{"formula": "Er3SiSe2", "sg": "Immm, orthorhombic", "xc": "r²SCAN", "incompressibility [GPa]": 81}
{"formula": "BaZr2Si8N14", "sg": "P3m1, trigonal", "xc": "r²SCAN", "incompressibility [GPa]": 212}
{"formula": "KTaO2", "sg": "P63/mmc", "xc": "r²SCAN", "incompressibility [GPa]": 163}
{"formula": "GaO", "sg": "Pnnm", "xc": "r²SCAN", "incompressibility [GPa]": 26}
{"formula": "Zr2Si2TeSe", "sg": "P4mm", "xc": "r²SCAN", "incompressibility [GPa]": 52}
{"formula": "FePd intermetallic", "sg": "C2/m, monoclinic", "xc": "r²SCAN", "incompressibility [GPa]": 175}
{"formula": "BaPd2Sn intermetallic", "sg": "Pmmn, orthorhombic", "xc": "r²SCAN", "incompressibility [GPa]": 53}
{"formula": "Ba5Sc2Hf2O11F2", "sg": "I4/mmm, tetragonal", "xc": "r²SCAN", "incompressibility [GPa]": 123}
{"formula": "ordered Ga0.75Al0.25N", "sg": "Pm, monoclinic", "xc": "r²SCAN", "incompressibility [GPa]": 201}
{"formula": "Rb3HTe", "sg": "Pm-3m, cubic", "xc": "r2SCAN+rVV10", "incompressibility [GPa]": 16}
{"formula": "hafnium platinum antimonide (Hf3PtSb7)", "sg": "Pnma, orthorhombic", "xc": "r²SCAN", "incompressibility [GPa]": 100}
{"formula": "NiRuSbTe3", "sg": "P21, monoclinic", "xc": "r²SCAN", "incompressibility [GPa]": 86}